DFT results

With HSE06 (relaxed in HSE06) + transition-state theory with r²SCAN prefactors, we obtain for H_i in a-In-Si-O (In:Si = 14:1) (152-atom sample no. 3) (remark: a learned potential made the glass; the activation energy is too high, to judge by measurements on In-Ga-Zn oxides) a log10 D (cm²/s) at 100 °C, q = +1 of -18.2, a log10 D (cm²/s) at 200 °C, q = +1 of -14.6, a log10 D (cm²/s) at 300 °C, q = +1 of -12.3 and a log10 D (cm²/s) at 400 °C, q = +1 of -10.7.
With DFT (r2SCAN), we obtain for a 3C-SiC crystal (F-43m) with 3.0×10²¹ titanium atoms per cubic centimeter incorporated on 6.25% of its carbon sites (periodic array of neutral dopants, at the undoped r2SCAN lattice, site symmetry 3m, no spin-orbit coupling) (remark: not checked against measurements; the valence band edge is ill-defined) a calculated Ē_IB − E_VBM of the lowest in-gap impurity band of 1.06 eV, a calculated EIB,bottom − EV for the lowest impurity band in the gap of 0.80 eV, a calculated maximum energy of the lowest defect band in the gap above the valence band edge of 1.38 eV, a filling of the first impurity band in the gap of 100 %, a localization on Ti of the lowest impurity band in the gap of 45 % and a percentage of the lowest in-gap impurity band on the neighbors of Ti of 23 %.
With r²SCAN+rVV10, we obtain for cadmium-doped wurtzite ZnO (8.33% of cation sites) ((0001) film at -1% biaxial strain, one quasi-random Zn44Cd4O48 cell) a volume per cation of 23.81 Å³, a ratio of lattice constants c/a of 1.641, an internal parameter u averaged over the cell of 0.3748 and an average in-plane normal stress, (σ1 + σ2)/2, tension positive of -2.1 GPa.
With r²SCAN+rVV10, we obtain for a 4-atom Zn cluster on the β-Si3N4(10-10) surface with NH2 and NH groups at 4.5 and 4.5 per nm², respectively (lowest heaped or upright form) (remark: may include a change of the surface itself) a minimum Zn–Zn distance within the cluster of 2.48 Å, a nearest-neighbour distance to surface N of 2.18 Å, a Bader net charge on the supported cluster (positive = electron-deficient) of -0.05 e, a total Hirshfeld spin moment of the cluster of 0.0 Bohr magnetons and an adhesion energy of the cluster to the support, without cluster relaxation energy (positive = attractive) of 1.36 eV.
With HISS, we obtain for a vacant oxygen site next to a sulfur-for-oxygen substitution (VO–SO) in monoclinic hafnium(IV) oxide (on the O site with 3 Hf neighbours at a mean 2.08 Å and the O site with 3 Hf neighbours at a mean 2.08 Å, net spin 1 μB at charge -1 and 0 μB at charge -2) (remark: it has rearranged away from the named sites; one charge is never the lowest (negative U); this method missed its lab check) a (2-/-) CTL above the VBM of 6.15 eV and a (2-/-) CTL below the CBM of 0.43 eV.
With r²SCAN on PBEsol geometries, we obtain for randomly distributed substitutional Ni on Ru sites in elemental ruthenium (P63/mmc, #194) (3.1 per 100 lattice sites) an approximate Ru share of the projected DOS at the Fermi level of 96 % and an approximate Ni share of the projected DOS at the Fermi level of 4 %.
With LAK on r²SCAN geometries, we obtain for a Ga atom (neighbours O at 1.81, 1.83, 1.90 and 1.99 Å; nearest metal Zn at 2.73 Å; 4.68 Å from the defect) at an O vacancy (charge +1; the missing O was bonded to 2 Ga and 1 Zn; nearest metals Ga at 1.8 Å, Zn at 1.9 Å, Ga at 2.2 Å, Ga at 2.7 Å and Zn at 3.3 Å) in amorphous Ga-Zn oxide (Ga:Zn = 2:1) (remark: a learned potential made the glass; this form is never the stable one in HSE06) a s-projected atomic spin population (PAW sphere) of 0.003 electrons, an on-site p spin magnetisation within the PAW radius of 0.003 electrons and a d-projected spin population within the atomic PAW sphere of 0.001 electrons.
Calculations on an O atom (bonded to 2 In and 1 Zn at 1.85 to 2.23 Å) in amorphous In-Ga-Zn oxide (In:Ga:Zn = 4:1:1) (defect-free, quenched sample 7) with LAK on r²SCAN geometries (remark: such values missed their lab check; a learned potential made the glass) yield a ¹⁷O quadrupole coupling constant (C_Q) of 3.87 MHz.
With PBEsol on HSE06 geometries, we obtain for Li on Mg's site next to Na on Mg's site in MgO (Fm-3m) (charge 0, spin 1, about C2v symmetry, nucleus: Li with 4 O at 1.96 to 2.11 Å, part of the defect, 2.4 Å from the atom with the most spin) (remark: HSE06, which gave the structure, may spread the hole too far) a ⁷Li isotropic hyperfine coupling constant of -1.77 MHz, a ⁷Li dipolar hyperfine coupling T (A∥ = a_iso + 2T) of -0.32 MHz, a quadrupole coupling constant χ(⁷Li) of -0.07 MHz and a Voronoi spin population of the atom of 0.001 electrons.
Calculations on interstitial C near the interface of SiO2 on the polar faces of 4H-SiC (model 3) (3.6 Å into the 4H-SiC from interface 2, the C face, (000-1), of 4H-SiC against SiO2, bonded to 1 C + 3 Si at charge +2, bonded to 1 C + 3 Si at charge -2) with hybrid DFT (HSE06) (remark: one site in one model; its depth differs with its charge) yield a net spin magnetic moment in charge state -1 of 1 Bohr magnetons, a shortest bond length of the C atom, to C, charge state -1 of 1.509 Å, an intrinsic atomic orbital charge, C atom, q = -1 of -0.75 e and a largest local magnetic moment by Hirshfeld analysis, on C, charge state -1 of 0.53 Bohr magnetons.
With rev-vdW-DF2, we obtain for the splitting of surface-bound TaBr5 into adsorbed TaBr4 and one bromine adatom on the silicon-terminated (10-12) face of TaSi2 precovered with 6.5 iodine atoms per square nanometer (1.53 nm² cell) (remark: this method missed its lab check on clean surfaces' barriers; the surface itself rearranges; the layer rearranges into a higher form than its reference, and a lower one may exist; the search may have missed a lower arrangement of the layer; the clean surface was searched harder than the layer; only an estimate, as no saddle converged; it binds differently on the clean surface) a coverage-induced shift of the transition-state energy from its clean-surface value, both relative to the gas phase of 2.95 eV.
Calculations on amorphous Ta60Al15C25 (melt-quenched) with r²SCAN on PBEsol geometries (remark: a learned potential made the glass) yield an approximate Ta contribution to the projected density of states at the Fermi level of 94 %, an approximate Al contribution to the projected density of states at the Fermi level of 2 % and an approximate C contribution to the projected density of states at the Fermi level of 4 %.
Calculations on N on O's site next to a vacancy of O in rutile GeO2 (P42/mnm) (charge +4, C1 but nearly Cs symmetry, local vibrational mode: the highest of 2, mainly a stretch of O-N) with PBEsol at r²SCAN's lattice (remark: its lab check passed, but had no case like this) yield a harmonic frequency of 1203 1/cm.
With ωB97M-V//r²SCAN+rVV10, we obtain for the reaction La* + 3 HCl(g) + CO(g) → La vacancy holding 3 H + LaCl3(CO)(g) at a top La atom (originally bonded to 6 O) on clean hexagonal La2O3(0001) surface (1.20 nm² cell) (remark: not checked against measurements) a ΔE_rxn per atom removed (overall reaction) of -1.38 eV.
Calculations on the band of the Si-O stretch of OH bonded to Hf and Si (one mode per cell) at the reacting site after the step Hf-O-H* + AlMe3 → Hf-O-AlMe2* + CH4 (earlier: HfCl4 binds at O-H and loses Cl as HCl, then H2O replaces the grafted group's Cl with OH, releasing HCl (three times)) on SiO2(101) (α-cristobalite, 4.9 single silanols/nm²) (1.6 nm² cell) with r²SCAN+rVV10 (remark: such values missed their lab check in r2SCAN+rVV10; the product may have lower forms) yield a harmonic vibrational frequency of 812 1/cm.
With HSE06 ΔSCF on r²SCAN geometries, we obtain for a vacant oxygen site next to an aluminum-for-silicon substitution (VO–AlSi) in zirconium(IV) silicate (I41/amd, #141) (charge +1, atom: O with 1 Al at 1.72 Å and 2 Zr at 2.04 to 2.28 Å, 1.7 Å from the defect) (remark: such values missed their lab check) an O 1s core-level shift relative to the perfect crystal of -0.85 eV.
Calculations on a cluster of 5 Ni atoms on Si(111) with each top Si atom bonded to one CH3 (lowest flat-lying form) with r²SCAN+rVV10 (remark: an atom lies within the surface; the lowest form lies wholly beneath the top layer; the flat form isn't level) yield a nearest-neighbour distance to surface Si of 2.24 Å and an adhesion energy of the cluster to the support, without cluster relaxation energy (positive = attractive) of 15.97 eV.
Calculations on a freestanding ZrO2 membrane with (100) faces and 6 cation layers, derived from the polar oIII polymorph (Pca2_1) (polar axis c, 1×2 cell, bare, doped with 2 Sm for Zr and 1 O vacancy per 51 Å² cell, dopants in the outermost cation layer) with r²SCAN+rVV10 (remark: not checked against measurements; the doped film is only metastable; the k-mesh can miss a band edge; 4f levels left out) yield an ionization potential (IP) at the face nearest the dopants of 6.18 eV, an ionisation energy of the far face of 7.58 eV, an EEA at the dopant-side face of 2.16 eV, an E_vac − E_CBM at the far surface of 3.57 eV and a calculated bandgap (counting any surface states) of 4.0 eV.
With hybrid DFT (HSE06), we obtain for a cobalt-for-aluminum substitution (CoAl) in sapphire (aluminum(III) oxide) (charge -2, spin 1, about C3 symmetry, nucleus: O with 3 Al at 1.78 to 1.90 Å and 1 Co at 2.18 Å, 2.18 Å from the atom with the most spin, mean of 3 alike) a principal component of A(¹⁷O) with the smallest absolute value of -15.3 MHz, an intermediate-magnitude principal value of the ¹⁷O hyperfine tensor of -15.4 MHz, a ¹⁷O principal hyperfine coupling constant (largest in magnitude) of -24.0 MHz and a core-polarization contribution to the ¹⁷O isotropic hyperfine coupling constant of 1.33 MHz.
Calculations on cyclo[C(CH3)(Si)CHCHCHCH]* on ZrSi2(021), Si termination, indexed with c < a < b with RPBE//rev-vdW-DF2 (remark: the same calculation in rev-vdW-DF2 missed its lab check) yield a formation energy w.r.t. CH4(g) + SiH4(g) + H2(g) of 6.98 eV.
Calculations on an O atom (of a hydroxyl; neighbours Zn at 1.92 Å (which has 4 O), Zn at 1.93 Å (3 O); H at 0.994 Å; 0.99 Å from the defect) at interstitial H (charge -1; as a hydroxyl; nearest metals Zn at 2.5 Å, Zn at 2.5 Å, Zn at 2.5 Å, Zn at 2.6 Å and Zn at 3.1 Å) in amorphous In-Zn oxide (In:Zn = 1:5) with DFT (r2SCAN) (remark: such values missed their lab check; a learned potential made the glass; it may ionize in a larger cell; metals trap two of the electrons, and in HSE06 such forms are almost never as stable as charge +1) yield a ¹⁷O quadrupole coupling constant (C_Q) of -4.90 MHz and an EFG asymmetry parameter η of 0.86.
With HSE06 on r²SCAN geometries, we obtain for a Ga atom (bonded to 4 O; to 5 O without the defect; 3.82 Å from the defect) at an O vacancy (charge 0; the missing O was bonded to 1 In, 1 Ga and 2 Zn; nearest metals Ga at 1.3 Å, Zn at 1.8 Å, Zn at 1.9 Å, In at 2.4 Å and In at 3.3 Å) in amorphous In-Ga-Zn-O (In:Ga:Zn = 2:3:1) (remark: such values missed their lab check; a learned potential made the glass) a ⁷¹Ga quadrupole coupling C_Q (eQV_zz/h) of -5.3 MHz.
Calculations on F migration by the interstitial mechanism in Ta4N5 (I4/m) (on the way F takes a site of N and pushes that atom out, in the fastest direction, along [001]) with RPBE + harmonic transition-state theory on rescaled r²SCAN geometries and vibrations (remark: not checked against measurements; the barrier for three-dimensional diffusion is at rougher settings; one hop wasn't confirmed by a DFT saddle, so a barrier may be higher; most of the impurity would be trapped at vacancies, so a measured diffusivity would be lower) yield a log₁₀[D(100 °C)/(m² s⁻¹)] of -40.5, a log₁₀[D(400 °C)/(m² s⁻¹)] of -25.2, a log₁₀[D(800 °C)/(m² s⁻¹)] of -18.1, a diffusion Ea (local Arrhenius slope, 400 °C) of 2.54 eV and a base-10 logarithm of the Arrhenius prefactor for diffusion in m²/s at 400 °C of -6.1.
Calculations on the aqueous conversion of [La(C2O4)2(H2O)4]⁻ (dodecahedral, singlet, ligand bound by 4 carboxyl O) to [La(C2O4)2(H2O)3]⁻ (pentagonal bipyramidal, singlet, ligand bound by 4 carboxyl O) (balanced by liquid water; ligand, in any protonation state: oxalate) with LC-ωPBE-D3(BJ)/SMD//B3LYP-D4 with no outer waters (remark: not checked against measurements) yield a standard Gibbs free energy change at 25 °C of -0.7 kJ mol⁻¹.
With DFT (r2SCAN), we obtain for niobium diffusing by the vacancy mechanism in titanium carbosilicide (P63/mmc, #194) (on Si's site, paired with a vacancy of Si) a QB(Nb, TS) from Bader charge analysis of -0.43 e, a magnetic moment of Nb at the transition state of 0 Bohr magnetons, a relaxation volume at the saddle point of 4.8 Å³, a shortest Nb-Ti interatomic distance at the saddle point of 2.47 Å and a shortest Nb-Si interatomic distance at the saddle point of 2.59 Å.
With HISS, we obtain for interstitial hydrogen next to a phosphorus-for-nitrogen substitution (H_i–P_N) in hexagonal gallium mononitride (net spin 1 μB at charge 0 and 0 μB at charge -1, in a metastable form at charge 0) (remark: one charge is never the lowest (negative U); such barriers missed their lab check, and real ones can be far lower) a classical electron-capture energy barrier from the crossing of the configuration-coordinate curves, initial charge 0 of 0.12 eV, a non-radiative electron-capture barrier by Marcus theory, starting from charge state 0 of 0.28 eV and a ΔEb for h⁺ capture (Marcus), initial charge state -1 of 0.33 eV.
Calculations on gaseous Co(NH2)(cod) (name: amido(1,5-cyclooctadiene)cobalt) with ωB97M-V//ωB97X-D3(BJ) yield a ground-state spin multiplicity (2S + 1) of 3.
Calculations on an O atom (of a hydroxyl; neighbours Zn at 1.97 Å (which has 5 O), Zn at 2.07 Å (5 O), Zn at 2.09 Å (5 O); H at 0.970 Å; 0.97 Å from the defect) at interstitial H (charge +1; as a hydroxyl; nearest metals Zn at 2.4 Å, Zn at 2.4 Å, Zn at 2.5 Å, Zn at 2.7 Å and In at 2.7 Å) in amorphous In-Ga-Zn-O (In:Ga:Zn = 1:1:4) (1 eV broadening, energy scale calibrated to ZnO's measured peak) with r²SCAN with half a core hole (remark: such values missed their lab check; a learned potential made the glass) yield an oxygen K-edge XAS onset (0.25 Mb cross-section threshold) of 533.68 eV, an O K-edge absorption centroid position in the 528–548 eV window of 540.39 eV, an energy of the 1st of 2 peaks in the oxygen K-edge X-ray absorption spectrum of 539.5 eV and an O K-edge absorption peak energy (2nd of 2 peaks) of 543.5 eV.
Calculations on the dissociation of adsorbed AlO into adsorbed Al and adsorbed O on Al/Ru-terminated RuAl(110) with r²SCAN+rVV10//rev-vdW-DF2 (remark: the same calculation in rev-vdW-DF2 missed its lab check; the slab's lower magnetic state isn't used) yield a forward barrier Ea,fwd, referenced to the adsorbed reactant of 0.21 eV.
Calculations on one O atom on free-standing monolayer 1H-WSe2 with one Se vacancy in the upper face with transition-state theory on HSE06-D3(BJ) on r²SCAN+rVV10 geometries (remark: not checked against measurements; a lower site may be missing; the highest hop lies on one face, not in the crossing; rough, by a factor of ten or more; no tunnelling) yield a log₁₀ of the TST rate in s⁻¹ for crossing the sheet, starting where a guest arriving from above lands, 25 °C of -98.1 and a log₁₀ of the TST rate in s⁻¹ for crossing the sheet, starting where a guest arriving from above lands, 400 °C of -35.8.
With DFT (r2SCAN), we obtain for a Ga atom (bonded to 4 O; 2.69 Å from the defect) at an O vacancy (charge +2; the missing O was bonded to 2 Ga and 1 Zn; nearest metals Ga at 2.5 Å, Zn at 2.7 Å, Ga at 2.7 Å, Ga at 2.9 Å and Ga at 3.1 Å) in amorphous In-Ga-Zn-O (In:Ga:Zn = 1:2:1) (remark: such values missed their lab check; a learned potential made the glass) a ⁷¹Ga quadrupole coupling C_Q (eQV_zz/h) of 27.8 MHz and an EFG asymmetry parameter η of 0.26.
With LAK on r²SCAN geometries, we obtain for an In atom (bonded to 5 O; to 4 O without the defect; 2.80 Å from the defect) at interstitial H (charge -1; as a hydroxyl; nearest metals In at 2.5 Å, In at 2.6 Å, In at 2.8 Å, In at 2.9 Å and In at 3.3 Å) in amorphous In2O3 (remark: such values missed their lab check, which had only other elements; a learned potential made the glass; it may ionize in a larger cell; metals trap two of the electrons, and in HSE06 such forms are almost never as stable as charge +1) a ¹¹⁵In quadrupolar coupling constant C_Q of -185 MHz.